Simulation summary

| compound | symmetry | observed | theory | result |
|---|---|---|---|---|
| trigonal Bi₄CdSe₇ | P3̄m1, trigonal | - | r2SCAN+rVV10 | electron mass (in the ab plane) 0.13 m_e; electron mass (along c) 0.73 m_e |
| Hf(SeO3)2 | R3 | - | r2SCAN+rVV10 | electron mass (in the ab plane) 1.3 m_e; electron mass (along c) 1.9 m_e |
| hexagonal Bi₂Si₃O₉ | P6₃/m, hexagonal | - | DFT (r2SCAN) | electron mass (in the ab plane) 1.7 m_e; electron mass (along c) 0.47 m_e |
| triclinic Cs₂Cu₂P₆O₁₈·8H₂O | P1̄, triclinic | - | DFT (r2SCAN) | electron mass (along a) 3.7 m_e |
| CsK2Ho(PO4)2 | P-3m1 | - | DFT (r2SCAN) | electron mass (in the ab plane) 0.48 m_e; electron mass (along c) 0.47 m_e |
| rhombohedral SrPaCl₆ | R3̄, rhombohedral | - | r2SCAN+rVV10 | electron mass (in the ab plane) 11 m_e; electron mass (along c) 10 m_e |
| β-CrPO4 | Cmcm | - | r2SCAN+U | electron mass (along c) 2.2 m_e; electron mass (along b) 3.4 m_e; electron mass (along a) 3.5 m_e |
| MnTe6O13 | R-3 | - | r2SCAN+U | electron mass (in the ab plane) 3.3 m_e; electron mass (along c) 6.2 m_e |
| orthorhombic ScSbTe₃ | Pnma, orthorhombic | - | r2SCAN+rVV10 | electron mass (along b) 0.34 m_e; electron mass (along c) 0.79 m_e; electron mass (along a) 2.0 m_e |
| Ag3AmF7 | Cm | - | DFT (r2SCAN) | electron mass (at 5° from [101]) 36 m_e |
| triclinic Cu₂InRuO₆ | P1̄, triclinic | - | DFT (r2SCAN) | electron mass (at 20° from [10−1]) 2.0 m_e; electron mass (at 6° from [1−11]) 2.5 m_e; electron mass (at 19° from [011]) 6.6 m_e |
| Rb2CeUN4 | P2/m | - | DFT (r2SCAN) | electron mass (along b) 4.0 m_e; electron mass (at 12° from the normal to the ab plane) 4.1 m_e; electron mass (at 12° from a) 5.0 m_e |
| NH4PdCl3 | P-4m2 | - | DFT (r2SCAN) | electron mass (in the ab plane) 0.62 m_e; electron mass (along c) 0.44 m_e |
| tetragonal MgGa₂SiN₄ | I4̄2m, tetragonal | - | DFT (r2SCAN) | electron mass (in the ab plane) 0.27 m_e; electron mass (along c) 0.31 m_e |
| tetragonal Ca₈As₅Br | I4̄, tetragonal | - | r2SCAN+rVV10 | electron mass (in the ab plane) 2.2 m_e; electron mass (along c) 0.67 m_e |
| orthorhombic CuP₄S₃I | Cmce, orthorhombic | - | r2SCAN+rVV10 | electron mass (along c) 1.4 m_e; electron mass (along a) 1.4 m_e |
| monoclinic MnP₄O₁₂ | P2₁, monoclinic | - | r2SCAN+U | electron mass (along a) 3.5 m_e; electron mass (along b) 33 m_e |
| tetragonal Li₂PdF₆ | P4₂/mnm, tetragonal | - | DFT (r2SCAN) | electron mass (in the ab plane) 1.8 m_e |
| orthorhombic Th₂O(PO₄)₂ | Cmce, orthorhombic | - | DFT (r2SCAN) | electron mass (along a) 2.3 m_e; electron mass (along c) 4.3 m_e; electron mass (along b) 19 m_e |
| monoclinic FeSe₃O₉ | Cc, monoclinic | - | r2SCAN+U | electron mass (along c) 3.4 m_e; electron mass (along b) 4.2 m_e; electron mass (normal to the bc plane) 19 m_e |
| triclinic C₁₄H₂₁NO₂S | P1, triclinic | - | r2SCAN+rVV10 | electron mass (at 2° from [110]) 3.1 m_e; electron mass (at 21° from [1−10]) 5.0 m_e; electron mass (at 3° from the normal to the ab plane) 32 m_e |
| wurtzite AlSb | P6₃mc, hexagonal | AlSb (F-43m): electron mass = 0.3 m_e (approximate); AlSb (zincblende, F-43m): electron mass = 0.39 m_e | r2SCAN+rVV10 | electron mass (in the ab plane) 0.27 m_e; electron mass (along c) 0.37 m_e |
| rhombohedral KPb₂InBr₆ | R3, rhombohedral | - | r2SCAN+rVV10 | electron mass (in the ab plane) 0.89 m_e; electron mass (along c) 1.4 m_e |
| monoclinic K₂Y₂TiS₆ | C2/m, monoclinic | - | r2SCAN+rVV10 | electron mass (along b) 1.5 m_e; electron mass (at 6° from a) 1.9 m_e; electron mass (at 6° from the normal to the ab plane) 6.4 m_e |